Simulation summary

Formula	Symmetry	Theory	Result
Ga2 Te1 Y5	I4/mcm, tetragonal	DFT (r2SCAN)	abs(m_spin) on Y (SOC) 0.26 μ_B; net μ_spin (SOC) 3.00 μB per formula unit
C12H8Cl2FeO4S8	P-1	r2SCAN+rVV10	EFG V_zz (Fe) 0.70 ×10²¹ V/m²; EFG asymmetry parameter η at the Fe site 0.84
BiPt3O8	P63mc	DFT (r2SCAN)	DOS(E_F) (with SOC) 0.18 per eV per atom
Sn1 Y5 Zn2	I4/mcm, tetragonal	DFT (r2SCAN)	N_4d(E_F) of Y in states/(eV·Y atom) 0.66; N_3d(E_F) of Zn in states/(eV·Zn atom) 0.008; N_5s(E_F) of Sn in states/(eV·Sn atom) 0.004; N_5p(E_F) of Sn in states/(eV·Sn atom) 0.18